DFT results

transition-state theory on rev-vdW-DF2//r²SCAN+rVV10 predicts that the reaction BuSH → SBu* + H* (by S-H scission, opening one of the surface's Si-Si bonds; BuSH = butanethiol) on Si(100)-(2×1), with one OH and one H on each dimer, and every OH on the same side of the row (1.18 nm² cell, gas at 10 Pa) (remark: this method missed its lab check on sticking probabilities; with estimated vibrations) has a log10 of the first-order rate constant for reaction of the adsorbed species, in s⁻¹, at 250 °C of -2.7.
transition-state theory on optB88-vdW//r²SCAN+rVV10 predicts that the reaction Hf(NEtMe)4 → Hf(NEtMe)3* + NEtMe* (Hf(NEtMe)4 = tetrakis(ethylmethylamido)hafnium) at a full inhibitor layer of ethanol (bound by EtOH → C2H5O* + ½ H2; 6.7 per nm²), less one molecule per cell, on clean W(110) (at a gas pressure of 10 Pa, in a 1.48 nm² simulation cell) (remark: not checked against measurements; a higher saddle may lie on the way; from a constrained structure, not a true saddle; the reference layer relaxed to a lower form; with estimated vibrations) has a log10 of the first-order rate constant for reaction of the adsorbed species, in s⁻¹, at 250 °C of -26.2.
transition-state theory on rev-vdW-DF2//r²SCAN+rVV10 predicts that the reaction O-H* + Ru(tmm)(CO)3 → O-Ru(CO)3(tmm·H)* (Ru(tmm)(CO)3 = tricarbonyl(trimethylenemethane)ruthenium) at a full inhibitor layer of acetylacetone (enol) (bound by Hacac + OH* → C5H7O2* + H2O; 2.8 per nm²), less one molecule per cell, on wurtzite-type CoO(0001) surface with a bridging OH coverage of 5.7 nm⁻² (model of the native oxide of Co) (at a gas pressure of 10 Pa, in a 1.40 nm² simulation cell) (remark: not checked against measurements; from a constrained structure, not a true saddle; the true top may be higher; this method nearly closes the oxide's gap; with estimated vibrations) has a log10 of the first-order rate constant for reaction of the adsorbed species, in s⁻¹, at 250 °C of -2.9.
transition-state theory on optB88-vdW//r²SCAN+rVV10 gives the reaction MoO2Cl2 → MoO2Cl* + Cl* at a full inhibitor layer of butylphosphonic acid (bound by BuPO3H2 → PC4H10O3* + ½ H2; 5.6 per nm²), less one molecule per cell, on bare TiN(100) (1.78 nm² cell, gas at 10 Pa) (remark: not checked against measurements; the adsorbed precursor is ionized, so this holds only at about one per cell; with estimated vibrations) a log10 of the first-order rate constant for reaction of the adsorbed species, in s⁻¹, at 400 °C of 2.4.
transition-state theory on rev-vdW-DF2//r²SCAN+rVV10 predicts that the reaction O-H* + Mo(C6H6)2 → O-Mo(C6H6)(C6H6·H)* on hydroxylated monoclinic ZrO2(-111) with 4.5 bridging OH nm⁻² (at a gas pressure of 10 Pa, in a 1.33 nm² simulation cell) (remark: this method missed its lab check on sticking probabilities; a lower path may exist; from a constrained structure, not a true saddle; with estimated vibrations) has a log10 of the first-order rate constant for reaction of the adsorbed species, in s⁻¹, at 250 °C of -13.8.
transition-state theory on HSE06-D3(BJ)//r²SCAN+rVV10 predicts that the reaction O-[C4H12NSi]* + Ru(EtCp)2 → O-Ru(EtCp)* + [C4H12NSi]EtCp (Ru(EtCp)2 = bis(ethylcyclopentadienyl)ruthenium) at a full inhibitor layer of bis(dimethylamino)dimethylsilane (bound by SiMe2(NMe2)2 + H* → SiC4H12N* + C2H7N; 1.8 per nm²) on a-Al2O3 (7.2 OH/nm²) (at a gas pressure of 10 Pa, in a 1.11 nm² simulation cell) (remark: not checked against measurements; from a constrained structure, not a true saddle; one patch of a glass that a learned potential made; the slab has a lower form; with estimated vibrations) has a log10 of the first-order rate constant for reaction of the adsorbed species, in s⁻¹, at 250 °C of -49.2.
transition-state theory on rev-vdW-DF2//r²SCAN+rVV10 gives the reaction [C7H5O2]* + Ru(tmm)(CO)3 → [C7H5O2]Ru(tmm)(CO)2* + CO (Ru(tmm)(CO)3 = tricarbonyl(trimethylenemethane)ruthenium) at a full inhibitor layer of benzoic acid (bound by PhCOOH + NH2* → C7H5O2* + NH3; 4.3 per nm²) on amorphous Si3N4 with 4.3 NH2 and 4.3 NH per nm² (1.16 nm² cell, gas at 10 Pa) (remark: not checked against measurements; from a constrained structure, not a true saddle; its edge-sharing tetrahedra may be unusually reactive; one patch of a glass that a learned potential made; the slab has a lower form; with estimated vibrations) a log10 of the first-order rate constant for reaction of the adsorbed species, in s⁻¹, at 250 °C of -40.3.
transition-state theory on optB88-vdW//r²SCAN+rVV10 gives the reaction [C4H9S]* + Hf(NMe2)4 → NMe2* + [C4H9S]Hf(NMe2)3 (Hf(NMe2)4 = tetrakis(dimethylamido)hafnium) at a full inhibitor layer of butanethiol (bound by BuSH → C4H9S* + ½ H2; 5.9 per nm²), less one molecule per cell, on bare Mo(110) (1.54 nm² cell, gas at 10 Pa) (remark: not checked against measurements; from a constrained structure, not a true saddle; with estimated vibrations) a log10 of the first-order rate constant for reaction of the adsorbed species, in s⁻¹, at 250 °C of -40.1.
transition-state theory on optB88-vdW//r²SCAN+rVV10 predicts that the reaction SiMe3(NHSiMe3) → hmds* + H* (by N-H scission; SiMe3(NHSiMe3) = hexamethyldisilazane) on bare Cu(111) (0.88 nm² cell, gas at 10 Pa) (remark: r2SCAN+rVV10 missed its lab check on sticking probabilities; crowded by its periodic images; with estimated vibrations) has a log10 of the first-order rate constant for reaction of the adsorbed species, in s⁻¹, at 250 °C of -5.8.
transition-state theory on ωB97M-V//r²SCAN+rVV10 predicts that the reaction AlMe3 → AlMe2* + Me* (AlMe3 = trimethylaluminium) on a-HfO2 (6.7 OH/nm²) (at a gas pressure of 10 Pa, in a 1.19 nm² simulation cell) (remark: r2SCAN+rVV10 missed its lab check on sticking probabilities; one patch of a glass that a learned potential made; with estimated vibrations) has a log10 of the first-order rate constant for reaction of the adsorbed species, in s⁻¹, at 250 °C of 6.6.
transition-state theory on HSE06-D3(BJ)//r²SCAN+rVV10 predicts that the reaction O-H* + RuCp2 → O-Ru(C5H5)* + CpH (RuCp2 = bis(cyclopentadienyl)ruthenium) at a full inhibitor layer of butylphosphonic acid (bound by BuPO3H2 + OH* → PC4H10O3* + H2O; 0.7 per nm²) on methylated a-SiO2 slab modeling SiOCH, bearing 2.8 Si-CH3 groups and 1.4 OH groups per nm² (at a gas pressure of 10 Pa, in a 1.45 nm² simulation cell) (remark: not checked against measurements; one patch of a glass that a learned potential made; the slab may have a lower form; with estimated vibrations) has a log10 of the first-order rate constant for reaction of the adsorbed species, in s⁻¹, at 250 °C of -13.7.
transition-state theory on ωB97M-V//r²SCAN+rVV10 predicts that the reaction O-[C3H9Si]* + MoO2Cl2 → O-MoOCl2(O[C3H9Si])* at a full inhibitor layer of (dimethylamino)trimethylsilane (bound by SiMe3(NMe2) + H* → SiC3H9* + C2H7N; 2.7 per nm²) on OH-terminated a-MoO3 (4.1 OH/nm²) as a model for molybdenum native oxide (at a gas pressure of 10 Pa, in a 1.46 nm² simulation cell) (remark: not checked against measurements; from a constrained structure, not a true saddle; one patch of a glass that a learned potential made; with estimated vibrations) has a log10 of the first-order rate constant for reaction of the adsorbed species, in s⁻¹, at 400 °C of 5.5.
transition-state theory on rev-vdW-DF2//r²SCAN+rVV10 gives the reaction RuO4 → RuO3* + O* at a full inhibitor layer of butylphosphonic acid (bound by BuPO3H2 → PC4H10O3* + ½ H2; 5.7 per nm²) on clean Ru(0001) (at a gas pressure of 10 Pa, in a 1.57 nm² simulation cell) (remark: not checked against measurements; each molecule is taken to wait as the bound ion; from a constrained structure, not a true saddle; includes a rearrangement of the surface; the adsorbed precursor is ionized, so this holds only at about one per cell; the inhibitors move aside, over an unknown barrier; the reference layer relaxed to a lower form; the top may be a constrained point on the way into the layer; with estimated vibrations) a log10 of the first-order rate constant for reaction of the adsorbed species, in s⁻¹, at 250 °C of -14.6.
transition-state theory on optB88-vdW//r²SCAN+rVV10 predicts that the reaction HfCpCl3 → Hf(C5H5)Cl2* + Cl* (with one of the surface's OH pulled off it and onto the Hf, so that the unit has no bond to the surface; HfCpCl3 = trichloro(cyclopentadienyl)hafnium) on model native oxide of Cu: Cu2O(100), bridging OH coverage 5.6 per nm² (at a gas pressure of 10 Pa, in a 1.43 nm² simulation cell) (remark: r2SCAN+rVV10 missed its lab check on sticking probabilities; an approximate top, which may be no true saddle; includes a rearrangement of the surface; with estimated vibrations) has a log10 of the first-order rate constant for reaction of the adsorbed species, in s⁻¹, at 250 °C of 12.2.
transition-state theory on rev-vdW-DF2//r²SCAN+rVV10 predicts that the reaction N-H* + Si3H8 → N-SiH2(SiH3)* + SiH4 on a-Si2N2O surface with 1.7 NH2 nm⁻², 3.4 OH nm⁻² and 3.4 NH nm⁻² (at a gas pressure of 10 Pa, in a 1.18 nm² simulation cell) (remark: this method missed its lab check on sticking probabilities; its edge-sharing tetrahedra may be unusually reactive; one patch of a glass that a learned potential made; the slab has a lower form; with estimated vibrations) has a log10 of the first-order rate constant for reaction of the adsorbed species, in s⁻¹, at 250 °C of -3.1.
transition-state theory on rev-vdW-DF2//r²SCAN+rVV10 predicts that the reaction [C5H5N]H* + Ru(EtCp)2 → [C5H5N]Ru(EtCp)* + EtCpH (Ru(EtCp)2 = bis(ethylcyclopentadienyl)ruthenium) at a full inhibitor layer of pyridine (bound by pyridine + H* → C5H6N*; 1.4 per nm²), less one molecule per cell, on a-TiO2 (4.1 OH/nm²) (at a gas pressure of 10 Pa, in a 1.46 nm² simulation cell) (remark: not checked against measurements; one patch of a glass that a learned potential made; with estimated vibrations) has a log10 of the first-order rate constant for reaction of the adsorbed species, in s⁻¹, at 250 °C of -5.9.